[dielectric-dependent PBE0] a-Ti₀.₆Ga₀.₄O₁.₃₁N₀.₃₃/GaN heterojunction (remark: a learned potential made the glass): calculated energy gap of the insulator = 4.045 eV
[r²SCAN] a-Al₀.₆Si₀.₄O₁.₇/InGaP₂ heterojunction (remark: a learned potential made the glass; this method failed its lab check): gate insulator density ρ_ins = 2.423 g cm⁻³, high-frequency dielectric constant of the insulator = 2.313
[a dielectric-dependent hybrid+SOC] Sr₀.₅Pb₀.₅Sn₀.₅Ti₀.₅O₃/PbTiO₃ interface, coherently strained to (001)-oriented PbTiO₃ (remark: this method failed a lab check: barrier for electrons): conduction band lineup (PbTiO₃ measured from Sr₀.₅Pb₀.₅Sn₀.₅Ti₀.₅O₃) = -1.051 eV
[r2SCAN+rVV10 with HSE06 band edges] HfN(100) on a cubic CdSe(110) substrate (remark: this method failed a lab check: a barrier's change between two metals on one substrate): Φ_Bn = -0.33 eV, Φ_Bp = 1.72 eV
[r2SCAN with HSE06 band edges] V₃Pd/H-terminated diamond(111) Schottky contact (remark: this method failed its lab check): Φ_Bn = 4.26 eV, Φ_Bp = 1.03 eV
[r²SCAN] a-Ti₂Y₂O₇/Ge₇Sn heterojunction (remark: a learned potential made the glass; this method failed its lab check): gate insulator density ρ_ins = 4.333 g cm⁻³, high-frequency dielectric constant of the insulator = 4.188
[HSE] H_i at the C49-TiSi₂(010)/Si₀.₅Ge₀.₅(001) interface, impurity sheet density 1.62×10¹⁴ cm⁻² (remark: an idealized interface; the same calculation in r2SCAN failed its lab check): energy difference, bulk interstitial in Si₀.₅Ge₀.₅ minus principal interface site = 1.85 eV, interfacial interstitial energy relative to the main interface site = 0.00 eV, energy cost of moving the impurity from the main interface site to an interstitial site in bulk C49-TiSi₂ = 1.04 eV
[r2SCAN with HSE06 band edges] MoSi₃ in contact with a-ZrO₂ (remark: a learned potential made the glass; doubtful): Φ_Bp = 3.916 eV
[r2SCAN+rVV10] P213 PtAl(100) on Fm-3m CaO(100) (remark: this method failed a lab check: work of separation): ideal work of separation = 1.61 J m-2
[r2SCAN+rVV10] ErAuSn(110)/InGaAs₂(112) [zincblende (110)] junction: ideal work of separation = 1.47 J m-2, smallest cross-interface atomic separation = 2.59 Å, interface dipole (ID) = -0.43 eV
[r2SCAN with HSE06 band edges] Zr₅Si₃/Si(111) Schottky contact, with Ca segregated at the interface (remark: this method failed its lab check): Φ_Bn = 0.39 eV, Φ_Bp = 0.73 eV
[dielectric-dependent PBE0] amorphous Ti0.7Y0.3O1.85 on AlGaAs2 (remark: a learned potential made the glass; this method failed its lab check): calculated energy gap of the insulator = 4.907 eV
[r2SCAN with HSE06 band edges] LaIr₂/3C-SiC(110) Schottky contact (remark: this method failed its lab check): Φ_Bn = 0.71 eV, Φ_Bp = 1.51 eV
[r²SCAN] LaNi₃/6H-SiC(0001̄) Schottky contact: interfacial energy σ = 0.79 J m-2
[r2SCAN+rVV10 with HSE06 band edges] P21/c Pb2O3(10-1) on Fm-3m Na2Se(110): valence band lineup (Pb₂O₃ measured from Na₂Se) = -0.29 eV, conduction band lineup (Pb₂O₃ measured from Na₂Se) = -1.25 eV
[r2SCAN+rVV10] Cu(111)–1L-PtSe₂ interface: unrelaxed W_sep = 1.212 J m-2, sheet-to-surface distance = 2.31 Å, WF of the contact = 5.073 eV, vacuum level (VL) shift due to the added sheet = -0.211 eV
[r2SCAN with HSE06 band edges] Ca2In on Ge(001) (remark: this method failed its lab check): Φ_Bn = 0.58 eV, Φ_Bp = 0.08 eV
[r2SCAN+rVV10] Ge(100)/TbNiSb(100) junction: ideal work of separation = 1.79 J m-2, smallest cross-interface atomic separation = 2.22 Å, interface dipole (ID) = 0.74 eV
[r2SCAN+rVV10] Pm-3m TmIn3(100) on F-43m SiC(110) (remark: this method failed a lab check: work of separation): ideal work of separation = 2.52 J m-2
[HSE06+SOC] GaSb/Al₀.₁₂₅In₀.₈₇₅As interface, coherently strained to (001)-oriented GaSb: conduction band lineup (Al0.125In0.875As measured from GaSb) = -0.729 eV, valence band lineup (GaSb measured from Al0.125In0.875As) = 0.588 eV, calculated band gap E_g of GaSb = 0.589 eV, calculated band gap E_g of Al0.125In0.875As = 0.448 eV
[r²SCAN] Mn₃Zn in contact with a-SiO₂ (remark: a learned potential made the glass): effective work function (EWF) = 3.951 eV, work function of the separated electrode = 4.196 eV, rigid work of separation = 0.334 J m-2
[r2SCAN+rVV10] tetragonal YSi₂(001)/CaTe(100) junction (remark: this method failed a lab check: work of separation): ideal work of separation = 0.44 J m-2
[r2SCAN+rVV10] delafossite-structured PdCoO₂(011̄2) with a Ca(111) overlayer (remark: this method failed its lab check): ideal work of separation = 2.67 J m-2, W_adh (upper limit 2 × metal surface energy) = 1.12 J m-2, wetting angle = 0 °
[r2SCAN+rVV10] CaAg(010)/hexagonal CdS(101̄0) junction (remark: this method failed a lab check: work of separation): ideal work of separation = 1.38 J m-2
[r2SCAN with hybrid band edges] a-Ti₀.₉Dy₀.₁O₁.₉₅/GaN heterojunction (remark: a learned potential made the glass; 4f levels left out): valence band lineup (GaN measured from Ti₀.₉Dy₀.₁O₁.₉₅) = 0.794 eV
[HSE] AgAlS₂(103)/CuAlSe₂(103) heterostructure, coincidence cell 2 (remark: not checked against measurements): valence band lineup (AgAlS₂ measured from CuAlSe₂) = -1.07 eV, conduction band lineup (AgAlS₂ measured from CuAlSe₂) = -0.19 eV
[r2SCAN+rVV10] bilayer In₂S₅ (remark: this method failed a lab check: work of separation): W_sep = 0.369 J m-2
[r2SCAN+rVV10] GdSb(100)/ZrS₂(0001) junction (remark: this method failed a lab check: work of separation): ideal work of separation = 0.53 J m-2
[r2SCAN+rVV10] Mg(0001) on TiAl-ended Ti3AlN(111) (antiperovskite structure): ideal work of separation = 2.41 J m-2, W_adh (upper limit 2 × metal surface energy) = 1.33 J m-2, wetting angle = 0 °, separation between the metal and substrate slabs = 2.45 Å
[r2SCAN+rVV10 with HSE06 band edges] P63/mmc WSe2(0001) on Fd-3m MgAl2O4(111): valence band lineup (WSe₂ measured from MgAl₂O₄) = 0.50 eV, conduction band lineup (WSe₂ measured from MgAl₂O₄) = -5.36 eV
[r²SCAN] VB/AlGaAs₂(001) Schottky contact: interfacial energy σ = 2.32 J m-2
[r²SCAN] ScSb/c-BN(001) Schottky contact: interfacial energy σ = 2.84 J m-2